Simulation summary

- Co2Sn13 (P-1), Pb substituting for Sn (site 1 of 7), 1 in 26: r2SCAN meta-GGA electronic DOS in a window of about ±0.4 eV centered on the Fermi energy 0.397 states/eV per atom
- ZnSe (zinc monoselenide) (R3m), (11-20) slab, 9.9-Å-thick slab: HSE06 hybrid DFT average nearest-neighbor distance ⟨dNN⟩ 2.419 Å, distance between the top and bottom atomic planes of the slab 8.376 Å, minimum nearest-neighbour distance 2.376 Å
- AlMgNi2 (Fm-3m), (110) slab, 4.1-Å-thick slab: BLYP (remark: doubtful: it includes the strain energy of another functional's geometry) surface energy per unit area 0.76 J m-2
- PS2Sc4Si (I-4m2), (100) slab, 13.1-Å-thick slab: HSE06 hybrid DFT work function 3.45 eV
- BaPdAg2Ga4 (R-3m), (10-10) surface, 6.3 Å film: vdW-DF3-opt2 (remark: doubtful: it includes the strain energy of another functional's geometry) surface energy per unit area 0.89 J m-2
- IrRh3 (Pm-3m), (111) slab, 8.8-Å-thick slab: optB88-vdW (remark: doubtful) electronic DOS in a window of about ±0.2 eV centered on the Fermi energy 1.352 states/eV per atom
- BaO8RuV2 (P-3m1), tin dopant on a vanadium site, substituted fraction x = 1/6: r2SCAN meta-GGA electronic DOS in a window of about ±0.4 eV centered on the Fermi energy 0.170 states/eV per atom, spin polarisation near the Fermi level -99.62 %, net μ_spin per cell 7 μB, largest on-site spin moment 1.377 μB
- NiP2Si (P3m1), (11-20) slab, 6.9-Å-thick slab: HSE03 electronic DOS in a window of about ±0.2 eV centered on the Fermi energy 0.409 states/eV per atom
- Al2Fe9In10 (C2): HSE03 net magnetization 1.07 Bohr magnetons per atom
- Al9TaTi2 (Fmmm), neutral hydrogen in an interstitial position, 36-atom supercell, elemental reference states: r2SCAN+rVV10 (remark: doubtful: it includes the strain energy of another functional's geometry) formation energy E_f 0.17 eV
- AlGa2InSb4 (P-4m2), neutral aluminum-on-antimony antisite defect (next to 2 Ga and 2 In), calculated in a cell of 32 atoms: r2SCAN meta-GGA mean outward relaxation of the nearest neighbours around the defect -0.122 Å, largest displacement of a host atom 0.163 Å
- AsCoMg (Pnma), (010) slab, 7.9-Å-thick slab: r2SCAN-L theoretical band gap 0.00 eV
- InPd (C2/m), neutral palladium-on-indium antisite defect (next to 5 In and 6 Pd), calculated in a cell of 30 atoms: DFT (PBEsol) electronic DOS in a window of about ±0.4 eV centered on the Fermi energy 0.403 states/eV per atom
- MoS8Ta2Zr (Pmm2): vdW-DF-C09 (remark: doubtful: a missing or small moment may come from starting with too little spin, or none) net magnetization 0.00 Bohr magnetons per atom
- GeHfO8Sn2 (Cmmm), (010) slab, 10.0-Å-thick slab: MACE-MPA-0 (machine-learned potential) surface energy per unit area 1.01 J m-2
- palmierite-type Ba3Nb2O8 (R-3m), erbium dopant on a niobium site, substituted fraction x = 1/4: HSE06 hybrid DFT (remark: doubtful) theoretical largest energy gap near the Fermi level 4.148 eV